DFT results

Formula & Case & Theory & Remark & Result \\
\hline
reaction NH* + O* → OH* + N* on Al/Cu-terminated η2-CuAl(001) (axes b < c < a) & - & rev-vdW-DF2 & - & N-H bond length in the transition state (breaking bond) 1.34 Å; H-O bond length in the transition state (forming bond) 1.18 Å; magnitude of the TS imaginary frequency with the slab atoms held fixed 1047 1/cm; net atomic Bader charges summed over the adsorbate in the transition state -2.73 e; E$_{ZPE}$(TS) − E$_{ZPE}$(IS) -0.10 eV \\
the reaction NH3* → NH2* + H* on Ir(111) precovered with 7.8 Cl per nm² & 1.03 nm² cell & rev-vdW-DF2 & the layer rearranges into a higher form than its reference, and a lower one may exist; the search may have missed a lower arrangement of the layer & N-H bond length in the transition state (breaking bond) 1.77 Å; magnitude of the TS imaginary frequency with the slab atoms held fixed 226 1/cm; net atomic Bader charges summed over the adsorbate in the transition state 0.01 e; E$_{ZPE}$(TS) − E$_{ZPE}$(IS) -0.23 eV \\
dissociation of adsorbed (CH$_3$)$_3$CNH$_2$ into adsorbed (CH$_3$)$_3$CNH and H on C$_6$H$_6$-precovered Mo(110) (1.7 C$_6$H$_6$ per nm²) & 1.75 nm² of surface per periodic cell & rev-vdW-DF2 & - & N-H bond length in the transition state (breaking bond) 1.35 Å; magnitude of the TS imaginary frequency with the slab atoms held fixed 1340 1/cm; net atomic Bader charges summed over the adsorbate in the transition state -0.39 e; E$_{ZPE}$(TS) − E$_{ZPE}$(IS) -0.20 eV \\
NH$_3$(a) → NH$_2$(a) + H(a) on Ru(10$\bar{1}$5) precovered with 0.6 p-cymene/nm² & 1.69 nm² cell, cymene: p-cymene & rev-vdW-DF2 & the barrier may be too high, as the path starts above the reactants' lowest state; the search may have missed a lower arrangement of the layer & N-H bond length in the transition state (breaking bond) 1.40 Å; magnitude of the TS imaginary frequency with the slab atoms held fixed 1171 1/cm; net atomic Bader charges summed over the adsorbate in the transition state -0.14 e; E$_{ZPE}$(TS) − E$_{ZPE}$(IS) -0.17 eV \\
CHCNH* → CHCN* + H*, Al/Cu-terminated θ-CuAl$_2$(101) & - & rev-vdW-DF2 & - & N-H bond length in the transition state (breaking bond) 1.37 Å; magnitude of the TS imaginary frequency with the slab atoms held fixed 1373 1/cm; net atomic Bader charges summed over the adsorbate in the transition state -1.26 e; E$_{ZPE}$(TS) − E$_{ZPE}$(IS) -0.21 eV \\
the reaction Hf(NH2)Br4* → Hf(NH)Br4* + H* on Hf/N-terminated HfN(100) & - & rev-vdW-DF2 & - & N-H bond length in the transition state (breaking bond) 1.43 Å; magnitude of the TS imaginary frequency with the slab atoms held fixed 1392 1/cm; net atomic Bader charges summed over the adsorbate in the transition state -1.06 e; E$_{ZPE}$(TS) − E$_{ZPE}$(IS) -0.15 eV \\